amorphous Ta2O5 surface bearing 4.7 OH groups per nm², reaction O-Ta(NMe2)4* + H2O → O-Ta(NMe2)3(OH)* + HNMe2 (co-reactant's ligand exchange; following O-H* + Ta(NMe2)5 → O-Ta(NMe2)4* + HNMe2; the grafted Ta is bonded to one O and one OH of the surface), A = 1.27 nm² per surface cell
functional: HSE06-D3(BJ)//r2SCAN+rVV10
remark: r2SCAN+rVV10 missed its lab check on barriers; a barrierless path may exist; one patch of a glass that a learned potential made
barrier height referenced to the adsorbed state: 0.04 eV
ETS − E(separated reactants): -0.06 eV
Eb,rev referenced to the adsorbed products: 0.76 eV